{"formula": "nickel phosphide Ni4P", "sg": "P-421c", "xc": "PBE", "E_f [eV per atom]": -0.30}
{"formula": "TlPH2", "sg": "Cmcm", "case": "no spin", "xc": "r2SCAN", "E_f [eV per atom]": 0.09}
{"formula": "ordered Mg0.75Zn0.25Ag", "sg": "I4/mmm", "xc": "r2SCAN", "E_f [eV per atom]": -0.17}
{"formula": "PbIr2S4", "sg": "Fd-3m", "case": "no spin", "xc": "r2SCAN", "E_f [eV per atom]": -0.42}
{"formula": "beryllium fluoride", "sg": "I-43m", "measured": "BeF2 (α (hexagonal, α-quartz type)): formation enthalpy -245.4 kcal/mol, or -3.547 eV/atom (298 K, calorimetry plus transition enthalpy)", "xc": "r2SCAN", "E_f [eV per atom]": -3.49}
{"formula": "intermetallic NdPt2Zn4", "sg": "P42/mnm", "xc": "r2SCAN", "E_f [eV per atom]": -0.72}
{"formula": "FeBeSi", "sg": "P3212", "xc": "r2SCAN", "E_f [eV per atom]": -0.26}
{"formula": "tungsten osmium boride WOs2B", "sg": "Pnma", "xc": "r2SCAN", "E_f [eV per atom]": -0.10}